* titanium orthosilicate (P-6m2, #187): r²SCAN+D3(BJ) volume 20 Å³ per atom
* EuSnGe2P3 (Pmc2_1, #26): PBE+U magnetization M 1.0 Bohr magnetons per atom
* Cd2AgZn (Fm-3m, #225): r2SCAN density of states within about 0.2 eV of the Fermi energy 0.186 states/eV per atom, average electron speed at the Fermi level 16.05 10⁵ m/s, elastic stiffness constant C11 74.56 GPa, elastic stiffness constant C12 79.46 GPa, elastic stiffness constant C44 37.85 GPa
* Cu2InAlO4 (P2/m), -2.4% biaxial strain in the (001) plane, other dimensions held: PBEsol+U (remark: doubtful) reciprocal of the direction-averaged inverse hole effective mass 1.206 m₀
* Bi2TiAlO6 (Amm2, #38), ε_[010] = -1%, uniaxial: PBEsol volume 12 Å³ per atom
* Si4C3Ge (Amm2, #38), ε_[001] = +2%, uniaxial: LDA density of states within about 0.2 eV of the Fermi energy 0.113 states/eV per atom, E(ε) − E(0) 3.141 meV per atom, σ (uniaxial, tension positive) 4.413 GPa
* SbAlO3 (R3m, #160): PBE (remark: doubtful: it includes the strain energy of another functional's geometry) heat of formation -2.0 eV/atom
* MgZn3O4 (Pm, #6), applied [100]–[001] shear of +3%: PET-MAD-S 1.6 (machine-learned potential) E(ε) − E(0) 1.551 meV per atom, shear stress 1.305 GPa